We ran SOGGA on a nanosheet of In4Ga2Te3Se3 (space group Cm) (2L) (remark: doubtful) and found that its VBM depth below vacuum is 4.98 eV.

We ran DFT-r2SCAN on a wurtzite gallium phosphide(11-20) slab (thickness t = 3.8 Å) and found that its VBM depth below vacuum is 6.00 eV. When GaP (F-43m) is measured, the ionisation energy is 5.86 eV.